Calculated properties

## amorphous SiO2 with 1.4 free OH per nm², etch step (*O)SiF3 + HF(g) + H2O(g) → *OH + H2O(g) + SiF4(g) (HF breaking the last Si-O back bond, with H2O as the proton's relay; once the site has reacted with 2 HF), at the Si that starts bonded to F at 1.56, F at 1.57, F at 1.58 and O at 1.59 Å, whose 1.59 Å bond breaks, 1.45 nm² cell
transition-state theory on RPBE//r²SCAN+rVV10 results
remark: r2SCAN+rVV10 missed its lab check on barriers; one patch of a glass that a learned potential made; one site of one small amorphous model; the surface is metastable, as it has a lower form
log10 of the rate constant of crossing the barrier in s⁻¹ (from the adsorbed state, 25 °C): 2.0
log10 of the rate constant of crossing the barrier in s⁻¹ (from the adsorbed state, 250 °C): 5.9

## Ge(001)-(2×1) with all other surface sites capped by H, reaction SnH2* → Sn* + H2(g) (elimination from an adsorbed fragment; the group's H leaves with one of its own H atoms) bridging neighbouring atoms of two dimers in one row (Ge and Ge), cell cross-section 2.56 nm² parallel to the surface
transition-state theory on HSE06-D3(BJ)//r²SCAN+rVV10 results
remark: not checked against measurements
log10 of the rate constant of crossing the barrier in s⁻¹ (300 °C): -0.7
log10 of the rate constant of crossing the barrier in s⁻¹ (400 °C): 1.4
log10 of the rate constant of crossing the barrier in s⁻¹ (500 °C): 3.0

## Si(110) with all top-layer Si atoms singly H-terminated, reaction Si-H* + InMe3 → Si-InMe2* + CH4 (ligand exchange on a hydrogen-ended surface), calculated in a cell of 1.25 square nanometers
transition-state theory on HSE06-D3(BJ)//r²SCAN+rVV10 with a ωB97M-V cluster correction results
remark: not checked against measurements
log10 of the rate constant of crossing the barrier in s⁻¹ (from the adsorbed state, 300 °C): -1.0
log10 of the rate constant of crossing the barrier in s⁻¹ (from the adsorbed state, 400 °C): 1.0

## β-Si$_3$N$_4$(0001) surface with 6.0 NH$_2$/nm² and 6.0 NH/nm², reaction N-Zr(NEtMe)3* + NH3 → N-Zr(NH2)(NEtMe)2* + HNEtMe (co-reactant's ligand exchange; following N-H* + Zr(NEtMe)4 → N-Zr(NEtMe)3* + HNEtMe; the grafted Zr is bonded to one NH and one NH2 of the surface), cell cross-section 1.50 nm² parallel to the surface
transition-state theory on r²SCAN+rVV10 results
remark: this method missed its lab check on barriers
log10 of the rate constant of crossing the barrier in s⁻¹ (from the adsorbed state, 300 °C): 5.9
log10 of the rate constant of crossing the barrier in s⁻¹ (from the adsorbed state, 400 °C): 7.0